Calculated properties

DFT-r2SCAN gives rhombohedral PtLi$_{2}$P (No. 160) a Bader partial charge averaged over Li sites of 0.86 e, a Bader partial charge averaged over Pt sites of -1.13 e and a Bader partial charge averaged over P sites of -0.60 e. r²SCAN+rVV10 predicts that antifluorite Rb$_{2}$S (No. 225) has a Bader partial charge averaged over Rb sites of 0.77 e and a Bader partial charge averaged over S sites of -1.53 e.